Calculated properties

Li2AlIrO4 (space group P2/m) / PBEsol (remark: without LO-TO splitting) / highest zone-center phonon frequency 606 cm⁻¹